Pb4Zn2Se5Te (#164)
functional: DFT-LDA
average volume per atom: 24.6 A^3/atom

CdSnSb2 (#31)
functional: DFT (PBEsol)
calculated energy gap: 0.00 eV

4H-SnS2, uniaxial strain ε = -2% along [11-20]
functional: r2SCAN+D3(BJ)
average volume per atom: 22.7 A^3/atom

ordered P2Se2.75S0.25 (#1)
functional: r2SCAN+D3(BJ)
cell length a: 4.419 Å
cell parameter along the b axis: 9.885 Å
length of lattice vector c: 11.39 Å
volumetric mass density: 3.832 g/cm^3
mean NN distance: 2.258 Å

CePtSi (#109)
functional: SevenNet-0 (machine-learned potential)
average volume per atom: 21.0 A^3/atom

Pu2O3 (#164), uniaxial strain ε = +3.6% along [11-20]
functional: DFT (PBEsol)
largest local magnetic moment (spin contribution): 4.187 μB
strain energy Es: 5.834 meV per atom
uniaxial stress σ (positive in tension): 3.618 GPa
lab value: unstrained Pu2O3 (β, hexagonal La2O3 type, P-3m1): ordered moment 0.85 μB (for Pu)

Ni7Mg (#225), -0.5% (001) biaxial strain
functional: WC
density of electronic states g(E) within roughly 0.2 eV on either side of the Fermi level: 1.228 states/eV per atom
DOS spin polarization near EF: -65.01 %
largest local magnetic moment (spin contribution): 0.505 μB

URhGa5 (#123), under uniaxial strain of +2.4% in the [100] direction, other dimensions fixed
functional: HSE06 hybrid DFT
calculated energy gap: 0.00 eV